Simulation summary

* cubic NbAgCu4 (F-43m, No. 216): HISS volume 13.5 Å³ per atom